Simulation summary

Calculations on rhombohedral BiFeO<sub>3</sub> (R3c) ([0001] axis strained uniaxially by +1%) with LDA+U (remark: not the ground state) yield a largest spin moment on one atom of 4.119 μB. Experimentally, unstrained BiFeO3 (R3c) has an ordered moment of 3.75 μB (for Fe).